Cs$_{2}$AgAu$_{2}$ (Cmce) / r2SCAN+rVV10 / volume per atom: 31.3 Å³/atom